With r2SCAN+rVV10, we obtain for the (11-20) surface plane of MoRu2Co in P-6m2, #187 (6.7 Å film) a magnetization M of 0.61 Bohr magnetons per atom.
With PBEsol+SOC, we obtain for yttrium replacing molybdenum (Y_Mo) in scheelite-type strontium molybdate(VI) in I41/a, #88 (25% Y) a net spin magnetization integrated over the cell of 2.998 μB, a largest atomic spin magnetic moment of 0.624 μB and a largest orbital moment magnitude on any atom of 0.006 μB.
With HSE, we obtain for a (010) film of AlCu (about 8 Å thick (on the ordered crystal's own axes), with In for the outermost Al) a vacuum work function of 4.25 eV.
Calculations on AgAl3In2Se8 in P-4 with AK13 yield an electron band mass of 0.39 m₀.
With GGA-PBEsol, we obtain for the (110) surface plane of Fe5Co4Ni in P4/m, #83 (8.8 Å film) a vacuum work function of 4.33 eV.
With GGA-PBEsol, we obtain for PdAuIn2 in P-3m1, #164 a density of states within about 0.2 eV of the Fermi energy of 0.406 states/eV per atom, a mean carrier speed at the Fermi energy of 9.435 10⁵ m/s, a modulus of rigidity (Hill average) of 15.50 GPa, a modulus of elasticity (Hill average) of 44.21 GPa, an elastic stiffness c11 of 104.7 GPa and an elastic stiffness c12 of 99.66 GPa.
With PBEsol+U, we obtain for a neutral tungsten vacancy defect (Vac_W) (site 1 of 2) in HfW2TiO8 in Imm2, #44 (36-atom cell) a density of states within about 0.4 eV of the Fermi energy of 0.340 states/eV per atom.
With r²SCAN, we obtain for Cr2FeAl in F-43m (remark: doubtful) a density of states within about 0.4 eV of the Fermi energy of 0.629 states/eV per atom, a spin polarization near the Fermi level of -93.75 % and a largest atomic spin magnetic moment of 2.887 μB.
Calculations on NbV5Fe2 in I4/mmm, #139 with MACE-MPA-0 (machine-learned potential) yield a bulk elastic modulus of 214 GPa.
With LDA, we obtain for Ge4SeTe2S in Cm, #8 (remark: doubtful: it includes the strain energy of another functional's geometry) a mixing energy relative to Ge4SeTe3 and Ge4SeS3 in the Pm structure of 23.50 meV per atom.
With r²SCAN, we obtain for a neutral Ge vacancy (next to 1 Si and 3 Sn) in SnGe3Si in P1 (30-atom cell, from the pure elements) a formation energy E_f of 1.46 eV.
With HSE, we obtain for the (100) surface plane of TiV2WN2 in Imm2, #44 (5.9 Å film) a vacuum work function of 3.88 eV.
With mBEEF, we obtain for the (110) surface plane of CrRh8 in I4/mmm, #139 (11.3 Å film) (remark: doubtful: it includes the strain energy of another functional's geometry) a surface energy σ of 2.33 J/m².
Calculations on the (110) surface of WMoGe4 in P4/mmm (4.7 Å film) with vdW-DF3-opt1 yield a vacuum work function of 4.75 eV.
Calculations on a neutral gallium-on-palladium antisite defect (Ga_Pd) in HfRuPdGa in I-4m2, #119 (32-atom cell, from the pure elements) with HSE (remark: doubtful: it includes the strain energy of another functional's geometry) yield a formation energy E_f of 2.18 eV.
Calculations on TaMo2CN2 in P-6m2, #187 with r²SCAN yield a V/N of 10.4 Å³/atom.
Calculations on a sheet of Ta2BSe2 with GGA-PBEsol yield a vacuum work function of 5.14 eV.
With PET-OMAD-S (machine-learned potential), we obtain for palladium replacing silver (Pd_Ag) (9-fold site) in CaAg4Al6 in P-6m2, #187 (1 in 12) a substitution energy of -1.99 eV.
With PET-OMat-S (machine-learned potential), we obtain for a neutral Rh-on-Sc antisite in ScRh2NiB in P4/mmm (30-atom cell, from the pure elements) a formation energy E_f of 4.53 eV.
With GGA-PBEsol, we obtain for Ti3Ir3Si2Ge in P-6, #174 a V/N of 14.5 Å³/atom.
With r²SCAN, we obtain for Ta substituting for V in CsVN2 in Fd-3m (1 in 8) a theoretical largest E_g near the Fermi energy of 0.873 eV and a theoretical E_gap (HOMO-LUMO) of 0.873 eV.
With SCAN+rVV10, we obtain for Y substituting for La (next to 4 Pd and 8 Si) in La2PdSi3 in Fmmm (1 in 8) a density of states within about 0.4 eV of the Fermi energy of 0.411 states/eV per atom.
With GGA-PBEsol, we obtain for the (010) surface plane of Au6In2Sn in C2/m, #12 (8.0 Å film) (remark: doubtful) a density of states within about 0.2 eV of the Fermi energy of 0.331 states/eV per atom.
With PET-OMat-S (machine-learned potential), we obtain for a neutral Y-on-Sc antisite (site 1 of 2) in YSc7N8 in Fm-3m (32-atom cell, from the pure elements) a formation energy E_f of 0.72 eV.